Simulation summary

| Formula | System | Theory | Remark | Result |
|---|---|---|---|---|
| amorphous SiO2 with 2.1 OSiMe3 and 2.1 OH per nm² | etch step (*O)3Si(OH) + HF(g) + HF(g) → (*O)2SiF(OH) + *OH + HF(g) (HF breaking the Si-O back bond, with a second HF as the proton's relay), at the Si that starts bonded to O at 1.60, O at 1.61, O at 1.62 and O at 1.65 Å, whose 1.60 Å bond breaks, 1.45 nm² cell | transition-state theory on HSE06-D3(BJ)//r²SCAN+rVV10 with a ωB97M-V cluster correction | r2SCAN+rVV10 missed its lab check on barriers; a higher saddle may lie on the way; one patch of a glass that a learned potential made; one site of one small amorphous model | log10 of the rate constant in s⁻¹ for reaction from the adsorbed state at 25 °C -13.4; log10 of the rate constant in s⁻¹ for reaction from the adsorbed state at 250 °C -3.0; log10 of the rate constant in s⁻¹ for reaction from the adsorbed state at 600 °C 2.4 |
| β-Si3N4(0001) terminated with 6.0 NH2 and 6.0 NH groups per nm² | reaction N-H* + Fe(iPr-amd)2 → N-Fe(iPr-amd)* + HiPr-amd (first ligand exchange; iPr-amd = N,N'-diisopropylacetamidinato), slab model with a 1.50 nm² lateral cell | transition-state theory on r²SCAN+rVV10 | this method missed its lab check on barriers; the products lie above the transition state | log10 of the rate constant in s⁻¹ from the adsorbed state at 100 °C 6.3; log10 of the rate constant in s⁻¹ from the adsorbed state at 200 °C 7.6; log10 of the rate constant in s⁻¹ from the adsorbed state at 300 °C 8.5; log10 of the rate constant in s⁻¹ from the adsorbed state at 400 °C 9.1 |
| clean Ge(111) 2×2 surface with Ge adatoms | reaction GaCl3(g) → GaCl2* + Cl* (dissociative adsorption; GaCl2 goes to the Ge rest atom and Cl to the Ge adatom) at an adatom and the nearest rest atom (bare Ge and bare Ge), slab model with a 1.66 nm² lateral cell | transition-state theory on rev-vdW-DF2//r²SCAN+rVV10 | r2SCAN+rVV10 missed its lab check on barriers | log10 of the rate constant in s⁻¹ from the adsorbed state at 300 °C 9.2; log10 of the rate constant in s⁻¹ from the adsorbed state at 400 °C 9.6; log10 of the rate constant in s⁻¹ from the adsorbed state at 500 °C 10.0 |
| hydroxylated bixbyite Y2O3(111), with 3.1 bridging OH per nm² | reaction O-H* + SiH3(NiPr2) → O-SiH3* + HNiPr2 (first ligand exchange), 1.94 nm² cell | transition-state theory on HSE06-D3(BJ)//r²SCAN+rVV10 | r2SCAN+rVV10 missed its lab check on barriers; a higher saddle may lie on the way; the products lie above the transition state | log10 of the rate constant in s⁻¹ from the adsorbed state at 100 °C 1.3; log10 of the rate constant in s⁻¹ from the adsorbed state at 200 °C 3.6; log10 of the rate constant in s⁻¹ from the adsorbed state at 300 °C 5.1; log10 of the rate constant in s⁻¹ from the adsorbed state at 400 °C 6.2 |
| H-passivated InN(0001), except at the reaction site | reaction OH* + H* → H2O(g) (recombinative desorption) at two neighbouring top atoms (In-OH and In-H), θ_H = 0.75 ML, cell area 1.30 nm² | transition-state theory on RPBE//r²SCAN+rVV10 | r2SCAN+rVV10 missed its lab check on barriers; the surface rearranged as it relaxed | log10 of the rate constant in s⁻¹ at 400 °C 6.5; log10 of the rate constant in s⁻¹ at 550 °C 7.8; log10 of the rate constant in s⁻¹ at 700 °C 8.7 |
| otherwise clean Si(001)-(2×1) surface | reaction Si2H5* → SiH2* + SiH3* (decomposition of an adsorbed fragment; the group's SiH3 moves to a surface Si atom that is three or more bonds from its site, and its Si atom bonds to a surface Si atom that is two bonds from its site) at the two atoms of one dimer (Si-Si2H5 and Si-H), slab model with a 2.36 nm² lateral cell | transition-state theory on RPBE//r²SCAN+rVV10 | r2SCAN+rVV10 missed its lab check on barriers; a state with two lone dangling bonds may have a lower, spin-polarized form; other bonds change too; the reference surface relaxed to a lower form | log10 of the rate constant in s⁻¹ at 400 °C 1.4; log10 of the rate constant in s⁻¹ at 600 °C 3.9; log10 of the rate constant in s⁻¹ at 800 °C 5.5; log10 of the rate constant in s⁻¹ at 1000 °C 6.7 |
| otherwise clean Si0.5Ge0.5(001)-(2×1) coherently strained to Si (−2.0% strain) | reaction GaCH3* → Ga* + CH3* (decomposition of an adsorbed fragment; the group's CH3 moves to a surface Ge atom that is bonded to its site) bridging neighbouring atoms of two dimers in one row (Si and Si), slab model with a 2.36 nm² lateral cell | transition-state theory on r²SCAN+rVV10 | this method missed its lab check on barriers; one random arrangement of the alloy; the reference surface relaxed to a lower form | log10 of the rate constant in s⁻¹ at 400 °C 4.9; log10 of the rate constant in s⁻¹ at 600 °C 6.7; log10 of the rate constant in s⁻¹ at 800 °C 7.9; log10 of the rate constant in s⁻¹ at 1000 °C 8.7 |